First-principles data

HSE06 run on wurtzite OZn, N dopant on an O site, charge +2, spin 1/2, about Cs symmetry, nucleus: O with 4 Zn at 1.96 to 1.99 Å, 3.28 Å from the atom with the most spin, mean of 2 alike (remark: this charge is never the stable one) finished: isotropic ¹⁷O hyperfine coupling a = -8.26 MHz, axial ¹⁷O hyperfine coupling b (A∥ = a + 2b) = -3.00 MHz, quadrupole coupling eQVzz/h of ¹⁷O = -0.68 MHz, field-gradient asymmetry η = 0.51, net spin on the atom (in its Voronoi cell) = 0.017 electrons, net s spin on the atom (in its PAW sphere) = 0.001 electrons
HSE06 (relaxed in HSE06) run on interstitial O₂ in a-InGaZnO with In:Ga:Zn = 1:2:1, cavity-adjacent position occupied in the 0 charge state by spin-triplet O₂, both O atoms uncoordinated by metal (remark: a learned potential made the glass; not checked against measurements, and a related check on crystals missed; one site in one model) finished: effective correlation energy U = 0.38 eV
LAK ΔSCF on r2SCAN geometries run on reduced-density amorphous InGaZnO₄ (ρ = 4.75 g cm⁻³), Ga atom (neighbours O at 1.81, 1.82, 1.84 and 1.90 Å; nearest metal Ga at 3.08 Å), quenched, defect-free, sample ID 8 (remark: not checked against measurements; a learned potential made the glass) finished: core-level Ga 2p binding-energy shift (relative to its element's mean in the defect-free film) = -0.43 eV
r2SCAN+rVV10 run on clean Si(100)-p(2×2) surface with asymmetric dimers, surface Si atom (bonded to 3 Si, and to O of the adsorbate; 0.4 Å below the adsorbate-free surface's top heavy atom) beside intact adsorbed EtCOOH, 0.85 nm⁻² coverage finished: shortest bond length Si-Si = 2.34 Å, longest bond length Si-Si = 2.35 Å, bond length Si-O (to the adsorbate) = 1.70 Å
r2SCAN+rVV10 run on low-cristobalite SiO₂(101) (single-silanol coverage: 4.9 nm⁻²), band of the bend of OH bonded to Si (the 2nd highest in wavenumber of 3 such; one mode per cell) at the reacting site after the step Mo(CO)6 → Mo(CO)5* + CO, cell covering 1.6 square nanometres (remark: not checked against measurements; the product may have lower forms) finished: infrared intensity (per cell, field normal to the surface) = 13 km/mol
HSE06 run on HfO₂/SiO₂ doped with Al on (001)-oriented Si, O atom (bonded to 2 Si at 1.61 Å with an angle of 141°; 3.0 Å into the amorphous SiO2 from the Si/SiO2 interface at the channel's upper face) in a stack (remark: one small model of the interface) finished: intrinsic-atomic-orbital (IAO) charge of O (ground state) = -0.93 e
r2SCAN+rVV10 run on pseudomorphic Ir/Co(0001) finished: biaxial misfit strain (positive if stretched) (against its own fcc (111)) = -9.1 %
RPBE + Boltzmann transport run on D022-Ga₃Ti (remark: the same calculation in r2SCAN missed its lab check) finished: phonon-limited resistivity at 373 K (along a) = 17.2 μΩ cm, phonon-limited resistivity at 373 K (along c) = 19.3 μΩ cm, phonon-limited resistivity at 373 K (averaged over directions) = 17.8 μΩ cm